At the rev-vdW-DF2//r2SCAN+rVV10 level, the reaction PCl3 → PCl2* + Cl* (opening one of the surface's Si-Si bonds) on H-passivated Si(100)-2×1 with each dimer atom bonded to one H (lateral cell area: 1.18 nm²) (remark: r2SCAN+rVV10 missed its lab check on barriers) shows a transition-state energy relative to the adsorbed state of 1.47 eV and an E$_{TS}$ relative to the separated reactants of 1.15 eV.